With PBE0-D3(BJ), we obtain for the gas-phase reaction Hf(OMe)4(C2H4) → Hf(OMe)4 + C2H4 (remark: a ligand is only loosely held) a shortest Hf-C distance to the leaving ligand in the reactant of 3.585 Å, a r_max(Hf–C), leaving ligand, reactant of 3.591 Å, a total Mayer-Wiberg bond order to the leaving ligand of 0.04, a Σq_Bader over the atoms of the leaving ligand, reactant state of 0.01 e and an electronic dissociation energy to unrelaxed fragments of 18 kJ/mol.